Computed values

compound	symmetry	system	functional	remark	direction-averaged hole mass mh (harmonic mean) [m₀]
monoclinic YScSi2O7	C2/m, no. 12	C2 atomic arrangement with 67% mixed pairs	PBEsol	doubtful	2.796